α-germanium telluride (R3m, no. 160), (112̄0) surface plane, 22.9 Å film; PBEsol; E_vac − E_CBM: 4.2 eV; vs experimental value: GeTe (R3m): electron affinity 4.2 eV (2e+20 carriers per cm³, from Al-Al2O3-GeTe junction, tunnelling)
Hg₂Cd₄SeS₅ (P3m1, no. 156); PBEsol (remark: doubtful: the gap is so narrow that the bands may be inverted); harmonic average of the effective mass of holes over crystal directions: 0.095 m_e
AlScN₂ (R3̄m, no. 166), (112̄0) surface plane, 9.1 Å film; PBEsol; calculated Eg^dir: 1.294 eV
Zr₃Si₃N₈ (Pm, no. 6); PW91 (remark: doubtful); harmonic average of the effective mass of holes over crystal directions: 1.515 m_e
Janus SnSSe (P3m1, no. 156), 2D form, 3 layers; r2SCAN+D3(BJ) (remark: doubtful); IP: 6.7 eV
Nb₂SrLi₂O₇ (Cmcm, no. 63); MACE-MPA-0+D3(BJ) (machine-learned potential); E_form: -2.8 eV per atom
GaCuSSe (Cc, no. 9), (010) surface plane, 11.5 Å film; PBE; calculated Eg^dir: 1.168 eV; vs experimental value: bulk GaCuSSe (I-42d): optical gap 1.92 eV (absorption)
CuSi2N3 (Cmc21), (110) surface, 9.5 Å film; HSE06; calculated Eg^dir: 3.505 eV